r2SCAN+U gives CeV3B4O12 in R32 a largest spin moment within a sphere of 1.55 μB.
r2SCAN meta-GGA predicts that Al2Ni3Ti in P4/mmm has a largest spin moment within a sphere of 0.48 μB.
r2SCAN meta-GGA gives Mn2Sc2C3 in C2/m a largest spin moment within a sphere of 1.69 μB.
r2SCAN+U predicts that RhGaCoO4 in P4122 has a largest spin moment within a sphere of 2.51 μB, a mean spin splitting in the top 1 eV of filled states of 0.019 eV, a mean spin splitting in the bottom 1 eV of empty states of 0.028 eV and a best other order less best altermagnet of 0.0 meV per magnetic atom.